When a surface O atom (bonded to Si, and to Hf of the adsorbate; accepting an H bond from O; 0.1 Å below the adsorbate-free surface's top heavy atom) beside reacted Hf(NEt2)4 (turned into C16H41HfN4 (with H from the slab, on O)) on a-SiO₂ (4.1 OH/nm²) (coverage 0.34 per nm²) is calculated with r2SCAN ΔSCF on r2SCAN+rVV10 geometries (remark: its lab check passed, but had no case like this; one small patch, and a learned potential made the glass; the surface is metastable, as it has a lower form; other products may be lower), the O 1s XPS binding energy referred to the vacuum level of the surface before adsorption and calibrated to a single measured peak is 536.29 eV, the oxygen 1s core-electron binding energy shift (ΔCEBE) from the same level in the substrate is -1.92 eV, the initial-state contribution to the O 1s core-level shift relative to the substrate peak is -1.33 eV and the final-state term of ΔEB(O 1s) relative to the substrate peak is -0.59 eV.